DFT results

GGA-PBEsol gives intermetallic Y2ScZn6Al6 in Fmmm, #69 (-2.4% [001] uniaxial strain) a volume of 17.3 Å³/atom.